Simulation summary

LAK on r2SCAN geometries predicts that an O atom (bonded to 3 Ga; 3.30 Å from the defect) at interstitial H (charge -1; as a hydroxyl; nearest metals Ga at 2.3 Å, Ga at 2.5 Å, Ga at 2.7 Å, Ga at 2.8 Å and Ga at 3.0 Å) in amorphous Ga₂O₃ (a-Ga₂O₃) (remark: such values missed their lab check; a learned potential made the glass; metals trap two of the electrons; includes a lasting rearrangement of the glass) has a ¹⁷O quadrupolar coupling constant C_Q of 4.77 MHz.
r2SCAN+rVV10 gives a gain peak (mostly the C-H stretch of CH bonded to two C and N) in the infrared difference spectrum (after less before, reacting groups only, field normal to the surface, 20 cm-1 line width) of the step SiH3(NiPr2) → SiH3* + NiPr2* on bare Ru(0001) (1.0 nm² cell) (remark: such values missed their lab check in r2SCAN+rVV10; the product may have lower forms) a harmonic wavenumber of 2691 1/cm.
r2SCAN+rVV10 predicts that zinc blende ZnO co-doped with 4.17% Na and 4.17% In on the cation sites (fully relaxed, single Zn₄₄Na₂In₂O₄₈ SQS) has an effective coordination of O atoms of 3.9 and a mean bond length at O sites of 1.974 Å.
HSE06 on r2SCAN geometries gives an O atom (bonded to 3 In and 1 Ga; 3.02 Å from the defect) at interstitial H (charge -1; as a hydroxyl; nearest metals Ga at 2.5 Å, In at 2.6 Å, In at 2.6 Å, Ga at 2.6 Å and In at 3.1 Å) in amorphous In-Ga-Zn oxide (In:Ga:Zn = 3:1:1) (remark: such values missed their lab check; a learned potential made the glass; metals trap two of the electrons, and in HSE06 such forms are almost never as stable as charge +1; the sign means little, as η is near 1) a ¹⁷O quadrupolar coupling constant C_Q of -3.57 MHz.
rev-vdW-DF2 predicts that the splitting of surface-bound N₂H₄ into surface-bound NH₂NH and H on the rhodium (111) surface already carrying 1.3 cyclopentadienyl ligands per square nanometer (in-plane cell area 1.57 nm²) (remark: this method missed its lab check on clean surfaces' barriers; any barrier to entering the layer is left out) has an energy of the activated complex relative to the reactant in the gas phase of -0.55 eV.
LC-ωPBE-D3(BJ)/SMD//B3LYP-D4 predicts that the splitting of the germanium–oxygen bond in Ge(OH)₃-OH by the joint action of HF and the H₃O⁺ cation in water (microsolvated by 3 additional H2O, c(preassociated etchant) = 1 mol/L, associative path) (remark: this method missed its lab check) has a G(reactant complex) − G(separated reactants) at 25 °C of 23.2 kJ/mol, a ΔG_TS1 vs. isolated reactants (Ge–F bond making plus 2 H transfers, T = 25 °C) of 39.1 kJ/mol, a free energy of the adduct intermediate relative to the isolated reactants at 25 °C of 5.3 kJ/mol, a Gibbs free energy of TS2 (Ge–O bond cleavage) relative to the separated reactants at 25 °C of 24.6 kJ/mol and a Gibbs free energy of the product complex relative to the separated reactants at 25 °C of 11.8 kJ/mol.
DD-PBE0 on HSE06 geometries gives the Sc-Li pair (Sc_Hf–Liᵢ) in monoclinic hafnium oxide [P2₁/c, #14] (charge +1, spin 1/2, about C1 symmetry, nucleus: O with 3 Hf at 2.03 to 2.18 Å, 2.79 Å from the atom with the most spin) (remark: the sign means little, as η is near 1) an electric quadrupole interaction constant eQV_zz/h of O-17 of 1.27 MHz.
optB86b-vdW on r2SCAN geometries predicts that vacancy-mediated migration of Pd in cubic hafnium carbide (HfC) [Fm-3m, #225] (at a C lattice site with a paired C vacancy, rich limits bounded by the pure elements or by spontaneously forming vacancies, no competing compounds included) (remark: the same calculation in r2SCAN missed its lab check; diffusion in real samples may be far faster) has an Ea for diffusion, equilibrium cv, Hf-rich of 3.44 eV and an Ea for diffusion, equilibrium cv, C-rich of 4.86 eV.
transition-state theory on RPBE//r2SCAN+rVV10 gives the etch step (*O)2SiF2 + HF(g) → (*O)SiF3 + *OH (HF breaking the Si-O back bond, with a neighbouring group of the surface as the proton's relay; once the site has reacted with 1 HF) on α-quartz SiO₂(10-10) with a vicinal silanol density of 7.6 nm⁻² (simulation cell of 1.31 nm²) (remark: r2SCAN+rVV10 missed its lab check on barriers) a log10(r/s⁻¹) for barrier crossing per vacant site from the gas at 1 Torr and 250 °C of -9.9, a log10(r/s⁻¹) for barrier crossing per vacant site from the gas at 1 Torr and 600 °C of -5.2, a log₁₀ of the surface reaction rate constant k (s⁻¹) from the adsorbed state at 25 °C of -15.4, a log₁₀ of the surface reaction rate constant k (s⁻¹) from the adsorbed state at 250 °C of -3.7 and a log₁₀ of the surface reaction rate constant k (s⁻¹) from the adsorbed state at 600 °C of 2.4.
r2SCAN predicts that the Cl-P pair (Cl_S–P_S) in molybdenite (molybdenum disulfide) [P6₃/mmc, #194] (2H polytype, at the measured lattice, charge 0, atom: P with 3 Mo at 2.43 Å, part of the defect) has a P Bader charge q (ground state) of -0.40 e.
HSE06 gives Mg on Zn's site next to Sn on Zn's site in wurtzite ZnO [P63mc] (charge +1, spin 1/2, about Cs symmetry, nucleus: O with 1 Sn at 2.03 Å and 3 Zn at 2.04 Å, 2.03 Å from the atom with the most spin) (remark: probably depends on the cell's size) a smallest-magnitude principal value of the ¹⁷O hyperfine tensor of -141 MHz, a principal component of A(¹⁷O) with the second-largest magnitude of -141 MHz, a ¹⁷O A-tensor eigenvalue of largest magnitude of -172 MHz and a core spin-polarisation contribution to A_iso(¹⁷O) of 4.77 MHz.
HSE06//r2SCAN+rVV10 predicts that bare In0.5Ga0.5As(110) (1.46 nm² cell) (remark: the alloy is an ordered stand-in) has a VBM of the upper half of the slab vs. vacuum of -5.28 eV and a conduction band edge of the slab's upper half on the absolute (vacuum) scale of -3.83 eV.
HSE06 on r2SCAN geometries predicts that a Zn atom (bonded to 4 O; 2.31 Å from the defect) at an O vacancy holding two H (charge +2; as one H on metal and a hydroxyl; the missing O was bonded to 3 In and 1 Zn; nearest metals In at 2.1 Å, In at 2.3 Å, Zn at 2.3 Å, In at 2.6 Å and Ga at 3.3 Å) in amorphous In-Ga-Zn oxide (In:Ga:Zn = 4:1:1) (remark: such values missed their lab check; a learned potential made the glass) has a ⁶⁷Zn NMR quadrupolar coupling parameter C_Q of 47.1 MHz.
r2SCAN predicts that an Au-for-Cd substitution (Au_Cd) in cadmium telluride (CdTe) (charge state -1) has a mean Bader charge per atom for 3 Te atoms lying 2.7 Å from the defect center of -0.43 e, a Bader charge of one Te atom 2.8 Å from the defect center of -0.43 e and a mean Bader charge per atom for 12 Cd atoms lying 4.6 Å from the defect center of 0.59 e.
PBEsol on r2SCAN+rVV10 geometries predicts that a RhAl(001)/KNbO₃(001)/RhAl(001) capacitor (P4mm film, Rh-terminated electrodes) under short-circuit boundary conditions (16 cation planes thick, ending in NbO₂ below and KO above, CsCl-type RhAl strained to fit the film, abrupt single-domain model, polarized toward the top interface) (remark: not checked against measurements; the electrode is strained by up to 5.6%; sensitive to the k-mesh; carriers spilled into the film in r2SCAN+rVV10, so barriers and fields reflect a pinned band edge, not the interface) has an Ez in the film (+z along the out-of-plane polarization) of -0.5 MV/cm.
HSE06 on r2SCAN geometries (VASP) predicts that I substituting for Se at the I2 intrinsic stacking fault on (0001) in hexagonal cadmium selenide (CdSe) [P6₃mc, #186] (q = +1, with respect to the same defect in the bulk on the polar fault's low-energy side) (remark: not checked against measurements; uncertain by about 0.01 eV from the potential step across the fault) has a site energy at 0.4 Å from the fault center toward the anion face (cubic stacking) of 0.012 eV, a site energy ΔE in a cubic stacking environment, 3.1 Å from the centre of the planar defect towards the cation-terminated face of 0.043 eV and a segregation energy E_seg (negative if favourable) in locally hexagonal stacking, 4.0 Å from the fault centre on the anion-face side of -0.004 eV.
r2SCAN+rVV10 gives PtSSe stacked AbC CaB on a PtS₂ layer, its Se side down and S side up (Se-Pt-S) (stacking notation starts at the bottom, capitals mark anions, common in-plane lattice imposed on the layers) (remark: not checked against measurements) an E_rel (reference: AbC AbC stacking) of 88.07 meV per unit cell, a vdW gap d_vdW (atomic plane to atomic plane) of 3.773 Å and a ΔV (top vacuum − bottom vacuum) of -663.4 mV.
CCSD(T)//ωB97X-D3(BJ) gives the gas-phase ion-pair formation e⁻ + V(OMe)3 → V(OMe)2⁺ + OCH3⁻ + e⁻ (remark: not checked against measurements) a 0 K thermochemical limit for the reaction of 9.13 eV.
r2SCAN ΔSCF on r2SCAN+rVV10 geometries gives a Cl atom (bonded to Si; Cl-Si 2.23 Å) of intact adsorbed Si2Cl6 on bare Ge(100), with buckled dimers (p(2×2)) (coverage 0.78 per nm²) (remark: its lab check passed, but had no case like this; at best metastable, as a reacted form is lower) a Cl 2p3/2 BE (vs. E_vac of the adsorbate-free surface, one-point calibration to experiment) of 202.87 eV.
r2SCAN on HSE06 geometries gives the Ga-Co pair (Ga_Si–Coᵢ) in silicon (Si) (charge 0, spin 1, about C3v symmetry, nucleus: Si with 4 Si at 2.34 to 2.39 Å and 1 Co at 2.45 Å, 2.45 Å from the atom with the most spin, mean of 3 alike) (remark: the isotropic part lacks core polarization) a Si-29 contact hyperfine constant of -9.93 MHz and an anisotropic ²⁹Si hyperfine constant b (A∥ = a + 2b) of 1.23 MHz.
r2SCAN on r2SCAN+rVV10 geometries predicts that the reaction Se-Se + HF → Se-F + H-Se of one molecule with one Se-Se bond in amorphous As2Se3 (at one 2.35 Å bond picked for a low transition state, for a low product and as typical, with the attacked Se bonded to 1 Se and 1 As, and the leaving Se to 1 Se and 1 As at an angle of 101° to the bond) (remark: not checked against measurements; a learned potential made the glass) has an encounter complex energy relative to the infinitely separated molecule and glass of -0.16 eV.
r2SCAN-D4/SMD//B3LYP-D4 predicts that the combined attack of HF and H₃O⁺ on an AlF₂(H₂O)-NHAl(OH)₂(H₂O) cluster representing AlN with Al–N bond rupture in aqueous medium (extra explicit H2O: 3, etchant: 1 mol/L, preassociated, pathway: metal binds incoming ligand first) (remark: this method missed its lab check; the metal has fewer neighbors than in many solids, so may react far more easily than its film; the metal may hold too few waters; ωB97M-V's barriers on metals are below measured ones; forms with a further bridge, which can be much lower, were left out) has a largest free energy barrier at 25 °C measured from the reactants or any preceding minimum of 54.5 kJ/mol and a per-bond log10 TST rate (rate in s⁻¹) for 1 M preassociated etchant at T = 25 °C of 3.3.
r2SCAN+rVV10 gives the polar Pca2₁ phase of HfO₂ with 6.25 cat.% Al and 6.25 cat.% Ta (on a (001) polar-phase template at 0% epitaxial strain, in its own energetically favored orientation, one Hf₂₈Al₂Ta₂O₆₄ quasirandom configuration) (remark: not checked against measurements) an energy above the polar Pca2_1 film of 0.0 meV per formula unit.
ωB97X-D3(BJ) predicts that the MoI₄···CH₃CH(CH₃)OH reactant complex on the gas-phase protonolysis pathway to Mo(CH₃CH(CH₃)O)I3 + HI (triplet electronic state) has a r(H–I) for the bond made in the reaction of 2.81 Å and a Mayer bond index of the H-I bond that the reaction creates of 0.03.
LAK on r2SCAN geometries predicts that an In atom (bonded to 6 O; 3.73 Å from the defect) at an O vacancy holding two H (charge 0; as two H on metals; the missing O was bonded to 4 In; nearest metals In at 2.2 Å, In at 2.2 Å, In at 2.2 Å, In at 2.4 Å and In at 3.7 Å) in amorphous In-Ga mixed oxide with a molar In-to-Ga ratio of 3:1 (remark: such values missed their lab check, which had only other elements; a learned potential made the glass) has an indium-115 quadrupolar coupling C_Q of 105 MHz.
r2SCAN gives the Mg-vacancy pair (Mg_Si–V_C) in 4H-silicon carbide (4H polytype, charge -2, Cs symmetry, local vibrational mode: the 3rd highest of 3, mostly of atoms other than the defect's Mg, in a phonon gap) (remark: its lab check passed, but had no case like this) a change in harmonic vibrational wavenumber when magnesium-26 replaces magnesium-24 in the defect center of -0.6 1/cm and a ¹²C→¹³C isotope shift of the harmonic frequency for one C atom 2.16 Å from the defect's Mg of -11.0 1/cm.
RPBE//rev-vdW-DF2 predicts that the reaction Co(acac)2* → Co(CH3C(O)CHC(CH2)O)(acac)* + H* on Si-terminated CoSi2(111) precovered with 4.7 I per nm² (1.49 nm² cell, acac: acetylacetonate) (remark: the layer rearranges into a higher form than its reference, and a lower one may exist; it binds differently on the clean surface) has a ΔΔE_TS (covered − clean, each vs. gas phase) of 1.96 eV.
HSE06 gives Hf on Al's site next to O on N's site in wurtzite AlN [P63mc] (charge -1, spin 1/2, about Cs symmetry, nucleus: N with 4 Al at 1.88 to 1.92 Å, 3.53 Å from the atom with the most spin, mean of 2 alike) an isotropic part of the nitrogen-14 hyperfine tensor of 14.3 MHz, an axial part b of the ¹⁴N hyperfine interaction (A∥ = a_iso + 2b) of 1.04 MHz, a CQ(¹⁴N) of 0.21 MHz, an asymmetry of the EFG tensor of 0.32, a net spin within the atom's Voronoi cell of 0.036 electrons and an integrated s spin density inside the atomic PAW sphere of 0.005 electrons.
r2SCAN+rVV10 gives the reaction N(g) → N(surface) on initially bare Al(100), after adsorbing 3.1 N per nm² (1.27 nm² cell) (remark: this method missed its lab check; a rebuilt layer, which a real surface needn't reach) a coverage-averaged reaction energy, 0 → this coverage of -6.50 eV.
RPBE on r2SCAN+rVV10 geometries predicts that a shorted capacitor of wurtzite Al0.67Sc0.33N (0001) on Pt(111) and under Hf-ended HfN(111) (8 cation planes thick, ordered alloy with zigzag chains of the rarer cation, fcc Pt and rock-salt HfN strained to fit the film, abrupt single-domain model, at the top electrode) (remark: the same calculation in r2SCAN+rVV10 missed its lab check; a band edge may be pinned at the Fermi level; includes any change in the interface's bonding) has an n-type SBH difference between polarization states (away from minus toward the electrode) of 0.53 eV.
HSE06 gives the Mg-O pair (Mg_Si–Oᵢ) in beta-silicon nitride (charge -1, spin 1/2, about Cs symmetry, nucleus: Si with 4 N at 1.72 to 1.75 Å, 2.76 Å from the atom with the most spin) a net spin within the atom's Voronoi cell of 0.000 electrons.
r2SCAN on HSE06 geometries gives the Hf-La pair (Hf_Zr–La_Zr) in monoclinic zirconia (charge 0, spin 1/2, about C1 symmetry, nucleus: O with 3 Zr at 2.06 to 2.16 Å, 4.96 Å from the atom with the most spin) (remark: a lower, rearranged state exists; in a test radical the isotropic part was over 25% off the all-electron value) an a_iso(¹⁷O) of -3.04 MHz and an axial component of the ¹⁷O hyperfine tensor, (A∥ − A_iso)/2 of -3.16 MHz.